{"compound": "CoNi", "space_group": "R-3m, #166", "system": "(10-11) surface, 8.5 Å slab", "method": "HSE06", "remark": "doubtful: it includes the strain energy of another functional's geometry", "surface energy σ [J/m2]": 1.58}
{"compound": "Nb5Pt4Cu", "space_group": "P4/mmm", "system": "(110) surface, 3.9 Å film", "method": "SevenNet-0 (machine-learned potential)", "surface energy σ [J/m2]": 1.61}